Calculated properties

DFT-PBEsol gives Hg2CuTi-type Ti2FeGa a near-Fermi-level density of states (DOS, window half-width ≈ 0.2 eV) of 1.635 states/eV per atom, a mean Fermi speed of 1.538 10⁵ m/s, a GH of 26.10 GPa, a Hill-averaged Young's modulus of 74.31 GPa, a stiffness matrix element C11 of 172.8 GPa and a stiffness matrix element C12 of 156.1 GPa.
rev-vdW-DF2 predicts that KHS (Pmm2) has a conduction-band effective mass of 0.47 m_0.